First-principles data

According to DFT-r2SCAN, an O atom (bonded to 1 Ga and 2 Zn; 2.87 Å from the defect) at an O vacancy holding one H (charge +1; as H on metal; the missing O was bonded to 1 Ga and 3 Zn; nearest metals Ga at 1.8 Å, Zn at 1.9 Å, Zn at 2.9 Å, Zn at 3.1 Å and Ga at 3.3 Å) in amorphous InGaZnO4 cooled from the melt at 3 K/ps (remark: not checked against measurements; a learned potential made the glass; includes a lasting rearrangement of the glass; without the cell's charged background, about 0.2 eV higher per unit of positive charge; with the core hole its sign may differ) has an O 1s BE shift (initial state only) vs. mean O BE of the defect-free film of 0.01 eV and a ΔE_B(O 1s, initial state) with respect to the same site in the defect-free cell of 0.13 eV. According to DFT-r2SCAN, an O atom (bonded to 1 In and 3 Zn; 3.50 Å from the defect) at an O vacancy (charge 0; the missing O was bonded to 2 In and 2 Zn; nearest metals Zn at 1.6 Å, In at 2.0 Å, Zn at 2.2 Å, In at 2.6 Å and Zn at 2.7 Å) in amorphous In-Zn oxide (In:Zn = 1:3) (remark: not checked against measurements; a learned potential made the glass; it may ionize in a larger cell; with the core hole its sign may differ) has an O 1s BE shift (initial state only) vs. mean O BE of the defect-free film of -0.14 eV and a ΔE_B(O 1s, initial state) with respect to the same site in the defect-free cell of -0.05 eV. According to DFT-r2SCAN, an O atom (bonded to 2 In, 1 Ga and 1 Zn; 2.66 Å from the defect) at an O vacancy holding one H (charge +1; as H on metal; the missing O was bonded to 1 Ga and 2 Zn; nearest metals Ga at 1.8 Å, Zn at 2.0 Å, Zn at 2.3 Å, Zn at 2.9 Å and Zn at 3.2 Å) in amorphous InGaZnO_x (In/Ga/Zn molar ratio 5/1/3) (remark: not checked against measurements; a learned potential made the glass; without the cell's charged background, about 0.2 eV higher per unit of positive charge; with the core hole its sign may differ) has an O 1s BE shift (initial state only) vs. mean O BE of the defect-free film of 0.51 eV and a ΔE_B(O 1s, initial state) with respect to the same site in the defect-free cell of 0.14 eV. According to DFT-r2SCAN, an O atom (neighbours Zn at 1.94 Å (which has 4 O), Zn at 1.94 Å (4 O), Zn at 2.00 Å (4 O), In at 2.25 Å (5 O)) in amorphous InGaZnO_x (In/Ga/Zn molar ratio 1/1/2) (quenched, defect-free, sample ID 1) (remark: not checked against measurements; a learned potential made the glass) has an O 1s BE shift (initial state only) vs. mean O BE of the defect-free film of -0.17 eV. At the DFT-r2SCAN level, an O atom (bonded to 2 In and 1 Ga; 3.03 Å from the defect) at interstitial H (charge -1; as a hydroxyl; nearest metals In at 2.6 Å, In at 2.6 Å, In at 2.6 Å, In at 2.8 Å and In at 3.1 Å) in amorphous In-Ga oxide (In:Ga = 3:1) (remark: not checked against measurements; a learned potential made the glass; it may ionize in a larger cell; metals trap two of the electrons, and in HSE06 such forms are almost never as stable as charge +1; includes a lasting rearrangement of the glass; without the cell's charged background, about 0.2 eV higher per unit of positive charge; with the core hole its sign may differ) shows an O 1s BE shift (initial state only) vs. mean O BE of the defect-free film of -0.52 eV and a ΔE_B(O 1s, initial state) with respect to the same site in the defect-free cell of -0.05 eV. According to DFT-r2SCAN, an O atom (bonded to 4 In; 3.23 Å from the defect) at interstitial H (charge -1; as a hydroxyl; nearest metals In at 2.6 Å, In at 2.7 Å, In at 2.8 Å, In at 2.9 Å and In at 3.0 Å) in amorphous In2O3 (remark: not checked against measurements; a learned potential made the glass; metals trap two of the electrons, and in HSE06 such forms are almost never as stable as charge +1; includes a lasting rearrangement of the glass; without the cell's charged background, about 0.2 eV higher per unit of positive charge; with the core hole its sign may differ) has an O 1s BE shift (initial state only) vs. mean O BE of the defect-free film of 0.67 eV and a ΔE_B(O 1s, initial state) with respect to the same site in the defect-free cell of 0.39 eV. At the DFT-r2SCAN level, an O atom (bonded to 1 In and 3 Zn; 3.12 Å from the defect) at an O vacancy holding one H (charge -1; as H on metal; the missing O was bonded to 1 Ga and 2 Zn; nearest metals Zn at 1.6 Å, Zn at 1.7 Å, Zn at 2.1 Å, Zn at 2.2 Å and Zn at 3.3 Å) in amorphous InGaZnO_x (In/Ga/Zn molar ratio 1/1/4) (remark: not checked against measurements; a learned potential made the glass; it may ionize in a larger cell; metals trap two of the electrons, and in HSE06 such forms are almost never as stable as charge +1; includes a lasting rearrangement of the glass; without the cell's charged background, about 0.2 eV higher per unit of positive charge; with the core hole its sign may differ) shows an O 1s BE shift (initial state only) vs. mean O BE of the defect-free film of 0.18 eV and a ΔE_B(O 1s, initial state) with respect to the same site in the defect-free cell of -0.03 eV. At the DFT-r2SCAN level, an O atom (neighbours Ga at 1.85 Å (which has 4 O), In at 2.16 Å (6 O), In at 2.16 Å (5 O); 2.09 Å from the defect) at an O vacancy (charge +2; the missing O was bonded to 2 In and 1 Ga; nearest metals In at 2.1 Å, In at 2.2 Å, Ga at 2.2 Å, In at 3.2 Å and In at 3.9 Å) in amorphous InGaZnO_x (In/Ga/Zn molar ratio 4/1/1) (remark: not checked against measurements; a learned potential made the glass; without the cell's charged background, about 0.2 eV higher per unit of positive charge; with the core hole its sign may differ) shows an O 1s BE shift (initial state only) vs. mean O BE of the defect-free film of 0.71 eV and a ΔE_B(O 1s, initial state) with respect to the same site in the defect-free cell of 0.78 eV. According to DFT-r2SCAN, an O atom (bonded to 4 In; 3.08 Å from the defect) at interstitial H (charge +1; as a hydroxyl; nearest metals In at 2.6 Å, In at 2.7 Å, Zn at 2.9 Å, In at 2.9 Å and In at 3.1 Å) in amorphous InGaZnO_x (In/Ga/Zn molar ratio 3/1/1) (remark: not checked against measurements; a learned potential made the glass; without the cell's charged background, about 0.2 eV higher per unit of positive charge; with the core hole its sign may differ) has an O 1s BE shift (initial state only) vs. mean O BE of the defect-free film of 0.53 eV and a ΔE_B(O 1s, initial state) with respect to the same site in the defect-free cell of 0.03 eV. According to DFT-r2SCAN, an O atom (bonded to 2 In and 1 Ga; 3.74 Å from the defect) at interstitial H (charge +1; as a hydroxyl; nearest metals Zn at 2.5 Å, In at 2.5 Å, In at 2.6 Å, Ga at 2.7 Å and In at 3.1 Å) in amorphous In-Ga-Zn oxide (In:Ga:Zn = 2:1:1) (remark: not checked against measurements; a learned potential made the glass; without the cell's charged background, about 0.2 eV higher per unit of positive charge; with the core hole its sign may differ) has an O 1s BE shift (initial state only) vs. mean O BE of the defect-free film of 0.22 eV and a ΔE_B(O 1s, initial state) with respect to the same site in the defect-free cell of 0.17 eV. According to DFT-r2SCAN, an O atom (bonded to 3 In and 1 Zn; 3.38 Å from the defect) at an O vacancy (charge +2; the missing O was bonded to 1 In, 1 Ga and 1 Zn; nearest metals Zn at 2.4 Å, Ga at 2.7 Å, In at 2.8 Å, Zn at 3.2 Å and Zn at 3.3 Å) in amorphous InGaZnO_x (In/Ga/Zn molar ratio 5/1/6) (remark: not checked against measurements; a learned potential made the glass; without the cell's charged background, about 0.2 eV higher per unit of positive charge; with the core hole its sign may differ) has an O 1s BE shift (initial state only) vs. mean O BE of the defect-free film of -0.19 eV and a ΔE_B(O 1s, initial state) with respect to the same site in the defect-free cell of -0.27 eV. At the DFT-r2SCAN level, an O atom (neighbours In at 2.05 Å (which has 5 O), In at 2.10 Å (5 O), In at 2.11 Å (6 O)) in amorphous In-Ga-Zn oxide (In:Ga:Zn = 4:2:3) (defect-free, quenched sample 2) (remark: not checked against measurements; a learned potential made the glass) shows an O 1s BE shift (initial state only) vs. mean O BE of the defect-free film of -0.28 eV. According to DFT-r2SCAN, an O atom (bonded to 3 In and 1 Ga; 3.30 Å from the defect) at interstitial H (charge -1; as H on metal; nearest metals Zn at 1.7 Å, Ga at 1.9 Å, Zn at 2.6 Å, Ga at 2.9 Å and In at 3.0 Å) in amorphous InGaZnO_x (In/Ga/Zn molar ratio 1/2/1) (remark: not checked against measurements; a learned potential made the glass; usually not the lowest form at this charge; includes a lasting rearrangement of the glass; without the cell's charged background, about 0.2 eV higher per unit of positive charge; with the core hole its sign may differ) has an O 1s BE shift (initial state only) vs. mean O BE of the defect-free film of 0.42 eV and a ΔE_B(O 1s, initial state) with respect to the same site in the defect-free cell of 0.09 eV.